DFT results

compound & symmetry & theory & electron effective mass [m_e] \\
\hline
monoclinic Bi2CeLi3Se6 & No. 12 & DFT-r2SCAN & 1.80 \\
monoclinic Tb2PmRb3Te6 & No. 12 & r²SCAN+rVV10 & 0.49 \\
KCuF6 & C2/m & DFT-r2SCAN & 2.90 \\
KBeGaBr4 & P21/m & r²SCAN+rVV10 & 1.30 \\
monoclinic WPtCuO6 & No. 7 & DFT-r2SCAN & 3.40 \\
monoclinic In5CuTe8 & No. 5 & r²SCAN+rVV10 & 0.16 \\
ScVO4 & Cmcm & DFT-r2SCAN & 1.20 \\
monoclinic FeTlCl3 & No. 15 & r²SCAN+U+rVV10 & 25.00 \\
trigonal CsNO2 & No. 152 & DFT-r2SCAN & 7.10 \\
orthorhombic ordered Sr0.5Ca0.5Al2O4 & No. 44 & DFT-r2SCAN & 0.43 \\
triclinic C11H11BrN2O2S & No. 2 & r²SCAN+rVV10 & 5.90 \\
tetragonal RbAtCl4 & No. 140 & r²SCAN+rVV10 & 1.40 \\